DFT results

At the DFT (PBE) level, the Ir-Ag-Cu-Al compound IrAgCuAl9 [P4mm] shows a volume of 15.6 Å³ per atom.